First-principles data

Within PBEsol, a film, in (100) orientation, of MgCaBa<sub>6</sub> (~10 Å thick ({110} of the parent tetragonal lattice), outermost Ca replaced by Li) is found to have an electron work function of 2.46 eV.
Sn4Ge11Si (space group P3m1) was studied in rSCAN, where its density of states within about 0.4 eV of the Fermi energy equals 0.133 states/eV per atom.
Within DD-RSH-CAM, Mg<sub>2</sub>TeS (space group Cm) is found to have a theoretical energy gap of 3.29 eV.
In experiments on SnCdP2 (I-42d), the band gap is 1.17 eV (chalcopyrite, 298 K, direct). chalcopyrite SnCdP<sub>2</sub> was studied in B1WC, where its theoretical largest E<sub>g</sub> near the Fermi energy equals 1.088 eV and its theoretical gap between the highest occupied and lowest unoccupied levels equals 1.088 eV.